DFT results

[RPBE//r2SCAN+rVV10] α-AlF3(01-12), five-coordinated site, reaction AlH2* + F* → Al vacancy + AlH2F(g) at a top Al atom (originally bonded to 5 F), surface unit cell of 1.92 nm² (remark: not checked against measurements): desorption energy of the etch product = 2.61 eV